DFT results

1. jacobsite (manganese ferrite): derived from the RPA on the spins' coupling (on r2SCAN+U's orbitals) absolute difference in energy between parallel spins and the best other order by the RPA 161 meV per magnetic atom
2. Fe(BF4)F (C2/c): derived from the RPA on the spins' coupling (on r2SCAN+U's orbitals) absolute difference in energy between parallel spins and the best other order by the RPA 13 meV per magnetic atom
3. orthorhombic Ni<sub>4</sub>Nb<sub>2</sub>O<sub>9</sub> (Pbcn): derived from the RPA on the spins' coupling (on r2SCAN+U's orbitals) absolute difference in energy between parallel spins and the best other order by the RPA 16 meV per magnetic atom